DFT results

1. CuScSe2 (space group I-42d), (110) surface, 6.0 Å film: PBEsol nearest-neighbor distance averaged over all atoms 2.377 angstrom, height difference between the highest and lowest nuclei in the film 4.187 angstrom, shortest interatomic distance 2.278 angstrom
2. Co2GaAl(110) slab (space group P4/mmm), 8.1-Å-thick slab: PBE nearest-neighbor distance averaged over all atoms 2.450 angstrom, height difference between the highest and lowest nuclei in the film 6.569 angstrom, shortest interatomic distance 2.407 angstrom
3. BaSrCuO3(010) slab (space group Imm2), 6.0-Å-thick slab: PBEsol nearest-neighbor distance averaged over all atoms 2.128 angstrom, height difference between the highest and lowest nuclei in the film 3.973 angstrom, shortest interatomic distance 1.878 angstrom
4. Rh(111) slab (space group Fm-3m), 4.4-Å-thick slab: PBEsol nearest-neighbor distance averaged over all atoms 2.613 angstrom, height difference between the highest and lowest nuclei in the film 2.108 angstrom, shortest interatomic distance 2.613 angstrom
5. SrCd(110) slab (space group Pm-3m), 8.4-Å-thick slab: r2SCAN nearest-neighbor distance averaged over all atoms 3.429 angstrom, height difference between the highest and lowest nuclei in the film 5.761 angstrom, shortest interatomic distance 3.355 angstrom
6. HfPdSi (space group Pnma), (010) surface, 5.8 Å film: PBEsol nearest-neighbor distance averaged over all atoms 2.521 angstrom, height difference between the highest and lowest nuclei in the film 4.036 angstrom, shortest interatomic distance 2.358 angstrom
7. SnSSe (space group Cm), sheet, 2 layers: PBE+D3(BJ) nearest-neighbor distance averaged over all atoms 2.633 angstrom, thickness d from the bottommost to the topmost atom 9.232 angstrom, average interlayer distance d 5.968 angstrom
8. AlB2P3 (space group P3m1), (11-20) surface, 6.8 Å film: PBE nearest-neighbor distance averaged over all atoms 2.000 angstrom, height difference between the highest and lowest nuclei in the film 6.230 angstrom, shortest interatomic distance 1.904 angstrom
9. Al2O3(11-20) slab (space group R-3), 9.6-Å-thick slab: PBEsol nearest-neighbor distance averaged over all atoms 1.815 angstrom, height difference between the highest and lowest nuclei in the film 9.096 angstrom, shortest interatomic distance 1.710 angstrom
10. FeSb2(010) slab (space group Pnnm), 16.3-Å-thick slab: PBE nearest-neighbor distance averaged over all atoms 2.568 angstrom, height difference between the highest and lowest nuclei in the film 15.11 angstrom, shortest interatomic distance 2.549 angstrom
11. ScZnAlO4(11-20) slab (space group R3m), 8.0-Å-thick slab: PBEsol nearest-neighbor distance averaged over all atoms 1.892 angstrom, height difference between the highest and lowest nuclei in the film 6.703 angstrom, shortest interatomic distance 1.779 angstrom
12. chalcopyrite CdGeP2(110) slab, 6.1-Å-thick slab: r2SCAN nearest-neighbor distance averaged over all atoms 2.340 angstrom, height difference between the highest and lowest nuclei in the film 4.867 angstrom, shortest interatomic distance 2.204 angstrom